O interstitial defect near the interface between SiO2 and the underlying Si3N4 (2.9 Å into the amorphous Si3N4 from interface 1, bonded to 2 Si at charge +1, bonded to 2 Si at charge -2) was studied in TASK (remark: one site in one model; one charge is only metastable; the glass itself may hold the carrier; includes a wider rearrangement of the stack; the same calculation in HSE06 missed its lab check), where its (+1/0) charge transition level above the VBM of amorphous Si3N4 equals -0.09 eV.